Within DFT-PBEsol, Ga2AlP3 in #44 is found to have an a of 3.855 angstrom, a length of lattice vector b of 11.56 angstrom and a lattice parameter c of 5.448 angstrom.
Within DFT-PBEsol, As substituting for Se (site 3 of 3) in Cd4SSe3 in Pm (16.7% As) is found to have an a of 6.980 angstrom, a length of lattice vector b of 4.177 angstrom, a lattice parameter c of 7.410 angstrom, a mean dopant-site bond length (CN = 4) of 2.579 angstrom and a relative change in mean atomic volume of -0.418 %.
Within DFT (LDA), a zinc-on-gallium substitution (next to 3 As and 1 P) in ordered Ga0.5Al0.5P0.25As0.75 in #160 (1 in every 8 substituted) is found to have an a of 3.921 angstrom, a lattice parameter c of 38.70 angstrom, a mean dopant-site bond length (CN = 4) of 2.376 angstrom and a relative change in mean atomic volume of -0.276 %.
S substituting for As (site 2 of 4) in GaAl5As6 in Pmm2 (1 in 12) was studied in DFT-PBEsol, where its a equals 4.041 angstrom, its length of lattice vector b equals 11.99 angstrom, its lattice parameter c equals 5.653 angstrom, its mean dopant-site bond length (CN = 4) equals 2.453 angstrom and its relative change in mean atomic volume equals -0.695 %.
Within DFT-PBE, CdAl5 in P2/m is found to have an a of 5.120 angstrom, a length of lattice vector b of 2.893 angstrom, a lattice parameter c of 7.205 angstrom, a ρ_calc of 3.851 g/cm3, an average nearest-neighbor distance of 2.838 angstrom and a lattice angle β of the conventional cell of 91.73 °.
Within DFT-PBEsol, a copper-on-magnesium substitution in ordered Mg0.25Zn0.75O in #156 (1 in every 4 substituted) is found to have an a of 3.243 angstrom, a lattice parameter c of 10.40 angstrom, a mean dopant-site bond length (CN = 4) of 1.981 angstrom and a relative change in mean atomic volume of -0.158 %.
Within DFT-PBEsol, a bromine-on-selenium substitution (next to 3 Mg and 3 Zn) in ordered Mg0.75Zn0.25Se in #166 (with 25% bromine) is found to have an a of 3.869 angstrom, a lattice parameter c of 39.09 angstrom, a mean dopant-site bond length (CN = 6) of 2.971 angstrom and a relative change in mean atomic volume of 6.848 %.
Within DFT-PBEsol, a bismuth-on-tin substitution in SnSi2Ge3 in #119 (1 in every 5 substituted) is found to have an a of 4.060 angstrom, a lattice parameter c of 17.36 angstrom, a mean dopant-site bond length (CN = 4) of 2.711 angstrom and a relative change in mean atomic volume of 1.198 %.